* Ag4Cs2Cl4IBr in Pm, -0.8% uniaxial strain parallel to [001]: DFT (PBEsol) theoretical lowest direct bandgap 2.071 eV
* demicheleite-(Br) (BiSBr) in Pnma, +2.4% uniaxial strain along [010]: DFT (LDA) m_e* 0.40 m_e